orthorhombic Ru2PdPtO8 (Immm) | PET-OMat-S (machine-learned potential) | lowest ω_opt(Γ) (< 0 if imaginary): 95.28 cm^-1
hexagonal WSSe (P-6m2), shear strain of +3.6% between the [1-100] and [0001] directions | HSE06+D3 | lowest ω_opt(Γ) (< 0 if imaginary): 18.05 cm^-1